First-principles data

DFT-PBE run on ordered InSb0.25As0.75 in P3m1, trigonal, +1.6% (0001) biaxial strain finished: V/N = 32.4 A^3/atom
PET-OMat-S (machine-learned potential) run on BeS2 in Cccm, orthorhombic, +4.5% (001) biaxial strain finished: V/N = 22.3 A^3/atom